| formula | system | method | remark | a_iso(¹⁴N) [MHz] | dipolar hyperfine coupling T of ¹⁴N (A∥ = A_iso + 2T) [MHz] |
|---|---|---|---|---|---|
| wurtzite AlN | aluminum vacancy defect paired with a substitutional sulfur impurity at the nitrogen site, charge -1, spin 1/2, about C1 symmetry, nucleus: N with 3 Al at 1.87 to 1.89 Å, with the most spin | r2SCAN on HSE06 geometries | in a test radical the isotropic part was over 25% off the all-electron value | 52.6 | 37.0 |